crystal, space group, case, method, remark, result, observed
CdCu2SiSe4, "Ama2, orthorhombic", -, GGA-PBEsol, -, ΔHf -0.26 eV atom⁻¹, -
MnB, "Cmcm, orthorhombic", (001) in-plane biaxial strain of +2%, HSE, -, theoretical band gap 0.00 eV, "unstrained MnB (Pnma): band gap = 0 eV (a metal, no gap)"
InAlSb2, R3m, -, r²SCAN, -, hole effective mass (harmonic mean over directions) 0.121 m₀, -
C5H4N2O3Te2, "P-1, triclinic", -, r2SCAN+D3(BJ), -, D_calc 2.992 g/cm3; mean nearest-neighbour (NN) spacing 1.274 Å; cell length a 6.295 Å; b lattice parameter 8.158 Å; length of lattice vector c 9.908 Å; average Te-site bond length (2 nearest neighbors) 2.126 Å, -
Ag2Rh5Mn, "I4/mmm, tetragonal", -, GGA-PBEsol, not the ground state, net spin moment 0.28 μ_B/atom, -
C3H9ClSi, "P21/m, monoclinic", at p = 4 GPa, HSE06+D3, -, me* 1.08 m₀, -
Pt3Hf2, "Cmcm, orthorhombic", -, GGA-PBEsol, -, ΔHf -1.12 eV atom⁻¹, -
NbTi3N2, "Imma, orthorhombic", -, SevenNet-l3i5 (machine-learned potential), -, ΔHf -1.26 eV atom⁻¹, -
AuV, "P4/mmm, tetragonal", under uniaxial strain of -3% in the [001] direction, SevenNet-l3i5 (machine-learned potential), -, V/N 15.9 Å^3/atom, -
CuAl2-type Sn2Fe, -, (001) in-plane biaxial strain of -2.4%, PBEsol+DMFT, -, largest persistent d-electron local moment in the paramagnet 0.999 μ_B; largest instantaneous d-shell magnetic moment 1.912 μ_B; quasiparticle mass enhancement 2.545, -
Cs2TeO2F4, "I4/mmm, tetragonal", at p = 3 GPa, HSE, doubtful: two programs disagree under PBEsol, V/N 19.5 Å^3/atom, -
BSiPN4, "R3, rhombohedral", -, r²SCAN, -, hole effective mass (harmonic mean over directions) 1.162 m₀, -